cubic Pt [Fm-3m, cubic], loosely packed step along the [11-2] direction on the (111) facet, non-reconstructed (132) vicinal slab, 1 ML step height, 5.5 Å terrace width
functional: DFT (PBEsol)
reduction in step energy per period due to relaxation: 333 meV
additional missing neighbours per period along the step compared with the terraces (within 3.32 Å): 4
step-edge repeat length: 4.80 angstrom
h_step: 2.26 angstrom

cubic TiN [Fm-3m, cubic], close-packed B-type step (triangular microfacet) on the Ti-terminated (111) surface, unreconstructed single-layer step, vicinal (553) surface, terrace width 11.2 Å, second most stable edge termination in PBEsol at mid-range chemical potentials, lowest-coordinated atom Ti (CN 2), deficit of 0.33 N atoms per period relative to bulk and terraces
functional: DFT (PBEsol)
reduction in step energy per period due to relaxation: 172 meV
additional missing neighbours per period along the step compared with the terraces (within 2.53 Å): 2
step-edge repeat length: 2.98 angstrom
h_step: 2.43 angstrom